1. Y2Fe5Al5 intermetallic [Pmmm]: DFT (r2SCAN) stiffness matrix element C11 228 GPa, stiffness matrix element C12 51.2 GPa, stiffness matrix element C13 45.3 GPa, stiffness matrix element C22 201 GPa, stiffness matrix element C23 55.3 GPa, stiffness matrix element C33 184 GPa
2. MnFeB2 [Pmn21]: DFT (r2SCAN) site-projected magnetic moment of Mn 2.21 Bohr magnetons, site-projected magnetic moment of Fe 2.11 Bohr magnetons
3. titanium nickel arsenide Ti2Ni9As [P4/mmm]: DFT (r2SCAN) absolute value of eQV_zz/h at the arsenic nucleus 22.1 MHz, highest NQR transition frequency for As 11.1 MHz
4. Ra2AcOsO6 [Fm-3m]: DFT (r2SCAN) electron density-of-states effective mass 1.3 m0, conduction band effective density of states Nc at 300 K 3.8e+19 cm⁻³, energy offset of the next same-spin conduction band 0.52 eV, effective mass of holes 2.3 m0, valence-band density-of-states effective mass 3.3 m0, Nv at 300 K 1.5e+20 cm⁻³
5. Y5Sc4Rh4 intermetallic [I4/m]: DFT (r2SCAN) yttrium 4d density of states at the Fermi energy per eV per yttrium atom 1.08, scandium 3d density of states at the Fermi energy per eV per scandium atom 0.96, rhodium 4d density of states at the Fermi energy per eV per rhodium atom 0.19
6. CsPbAsCl6 [P312]: r²SCAN+rVV10 Cs 5p electron count per atom (filled states) 6.0, cesium 5p band centre (filled states only, valence band top at zero) -6.52 eV, Pb 6s electron count per atom (filled states) 2.0, lead 6s band centre (filled states only, valence band top at zero) -5.76 eV, Pb 6p electron count per atom (filled states) 1.2, As 4s electron count per atom (filled states) 2.0
7. ScSi2 (scandium disilicide) [C2/m]: DFT (r2SCAN) Vzz at the Sc nucleus -1.55 ×10²¹ V/m², asymmetry parameter of the electric field gradient at Sc 0.64, absolute value of eQV_zz/h at the scandium nucleus 8.24 MHz, highest NQR transition frequency for Sc 1.69 MHz
8. hafnium palladium antimonide HfPd5Sb [P4/mmm]: DFT (r2SCAN) Sb 5p electron count per atom (filled states) 3.4, centre of gravity of the occupied Sb 5p states with respect to the Fermi energy -4.20 eV
9. Na4CeTb3S8 [R-3m]: DFT (r2SCAN) electron effective mass m* 0.67 m0
10. Ba3La3MgTe8 [R-3m]: r²SCAN+rVV10 barium 5d density of states at the Fermi energy per eV per barium atom 0.46, lanthanum 5d density of states at the Fermi energy per eV per lanthanum atom 0.72, lanthanum 4f density of states at the Fermi energy per eV per lanthanum atom 0.056, tellurium 5s density of states at the Fermi energy per eV per tellurium atom 0.001, tellurium 5p density of states at the Fermi energy per eV per tellurium atom 0.023
11. PuBO3 [P2_1/m]: DFT (r2SCAN) electron effective mass m* 5.00 m0
12. Cs2RbMgF5 [Immm]: hybrid DFT (HSE06) calculated bandgap 7.7 eV
13. La8As3NTe4 [R-3m]: r²SCAN+rVV10 volume 30 Å³ per atom
14. La2ScAl intermetallic [P2_1/m]: DFT (r2SCAN) stiffness matrix element C46 -3.3 GPa
15. rubidium silver hafnium selenide RbAg3HfSe4 [P-43m]: r²SCAN+rVV10 mean Bader basin volume V_Bader of Rb 30.2 Å³, mean Bader basin volume V_Bader of Ag 26.5 Å³, mean Bader basin volume V_Bader of Hf 14.8 Å³, mean Bader basin volume V_Bader of Se 36.9 Å³
16. Sc3CoGa3 [C2/m]: DFT (r2SCAN) normalized volume derivative of the magnetic moment, (V/M)(dM/dV) 2.60, modulus of hydrostatic compression 87.6 GPa